Simulation summary

According to DFT-PBEsol, RaI2Br2 [P1] has a heat of formation of -1.40 eV/atom.
At the DFT-PBEsol level, Mg6ZrSc7 [Amm2] shows a heat of formation of -0.03 eV/atom.
At the N12 level, ZrSnS4 [Cm] (remark: doubtful: it includes the strain energy of another functional's geometry) shows a heat of formation of -0.83 eV/atom.
According to DFT-r2SCAN, Sc3Ir2Co [Cmmm] has a heat of formation of -0.89 eV/atom.